Computed values

Q: What does PBEsol+DMFT give for CoPd3 (space group P6_3/mmc, hexagonal) (+1.5% biaxial strain parallel to (0001))?
A: The largest long-lived d-shell local moment in the paramagnetic state is 1.892 μ_B and the maximum short-time (τ = 0) d-shell moment is 2.027 μ_B.